wurtzite GaN (space group P63mc), Cu on Ga's site, charge 0, spin 1, about Cs symmetry, nucleus: Cu with 4 N at 1.96 to 1.99 Å, part of the defect and with the most spin by r²SCAN on HSE06 geometries (remark: not checked against measurements) → quadrupole coupling eQVzz/h of ⁶³Cu -59.2 MHz